Simulation summary

Pb2Sn4S3Se3 (space group P2/m), (110) surface, 10.8 Å film / HSE06 / conduction band minimum below the vacuum level: 4.11 eV
ZrS2 (space group P21/m), (100) surface, 19.2 Å film / PBEsol / conduction band minimum below the vacuum level: 5.09 eV
MgPtO3 (space group R3c, rhombohedral), (11-20) slab, 10.3 Å film / r2SCAN / conduction band minimum below the vacuum level: 6.01 eV
In3AlAs2Sb2 (space group P3m1, trigonal), (11-20) slab, 10.9 Å film / PBEsol / conduction band minimum below the vacuum level: 3.99 eV
fergusonite LuNbO4 (space group C2/c), (110) surface, 4.7 Å film / r2SCAN / conduction band minimum below the vacuum level: 2.38 eV
Cd3HgSeTe3 (space group Cm, monoclinic), (010) slab, 9.1 Å film / HSE06 / conduction band minimum below the vacuum level: 3.95 eV
ScSbSe2Te, neutral vacancy on the Te sublattice (next to 3 Sb) in a sheet, 30-atom cell / PBEsol (remark: doubtful) / conduction band minimum below the vacuum level: 4.44 eV
ZnV2O6 (space group Amm2, orthorhombic), (110) slab, 5.6 Å film / OFR2 / conduction band minimum below the vacuum level: 5.41 eV
double perovskite Sc2MnNiO6, (010) slab, 10.7 Å film / r²SCAN+rVV10 (remark: not the ground state) / conduction band minimum below the vacuum level: 4.46 eV
Y2PtAs2, (11-20) film, about 8 Å thick (on the ordered crystal's own axes), with Ni for the outermost Pt / PBEsol / conduction band minimum below the vacuum level: 3.35 eV
Mg3WN3 (space group Cmcm, orthorhombic), (001) slab, 4.4 Å film / HSE06 / conduction band minimum below the vacuum level: 2.52 eV
RbAmO2F2 (space group R-3m, rhombohedral), (11-20) slab, 4.2 Å film / r2SCAN / conduction band minimum below the vacuum level: 3.23 eV
Bi2SSe2, neutral vacancy on the Se sublattice (3-fold site) in a sheet, 35-atom cell / GAM (remark: doubtful) / conduction band minimum below the vacuum level: 5.00 eV
Na2Li2SrP2 (space group R-3m, rhombohedral), (11-20) slab, 6.6 Å film / r²SCAN+D3(BJ)-ATM / conduction band minimum below the vacuum level: 2.53 eV
Fr2NaInF6 (space group Fm-3m), (110) surface, 9.5 Å film / r2SCAN / conduction band minimum below the vacuum level: 2.26 eV
ZnMoN2 (space group P6_3/mmc, hexagonal), (11-20) slab, 7.2 Å film / HSE06 / conduction band minimum below the vacuum level: 3.51 eV